At the SOGGA level, Br substituting for S in CuBS2 (I-42d) (1 in 16) (remark: doubtful: it includes the strain energy of another functional's geometry) shows a substitution energy of 2.04 eV.
According to r2SCAN, the Pd-Ag compound Pd3Ag8 (C2/m, monoclinic) has a lattice parameter a of 9.058 angstrom, a b-axis lattice constant of 4.049 angstrom, a cell length c of 10.29 angstrom, a density of 10.77 g/cm3, a mean nearest-neighbour distance of 2.850 angstrom and a conventional unit-cell parameter β of 105.1 °.